Simulation summary

unsupported 8-cation-layer (011) slab cleaved from ferroelectric o-HfO2 (Pca21), c-axis polarization, per 37 Å² cell: 1 extra NH2⁻ on the positive side, 1 extra H⁺ on the negative side by one-shot HSE06 on r2SCAN+rVV10 orbitals and geometries (remark: not checked against measurements; the bare film is only metastable; sensitive to the arrangement of H) => ΔIP vs. bare film (bulk VBM reference, mean of both surfaces) 0.32 eV
a free-standing (010) film of 6 cation layers cut from antipolar orthorhombic (Pbca) Hf0.5Zr0.5O2, indexed on a 10.0 × 5.2 × 5.1 Å cell, Hf and Zr in alternate planes, with 2 HF taken up on each face per 51 Å² cell by r2SCAN+rVV10 (remark: not checked against measurements; the bare film is only metastable; sensitive to the arrangement of H) => ΔIP vs. bare film (bulk VBM reference, mean of both surfaces) -0.87 eV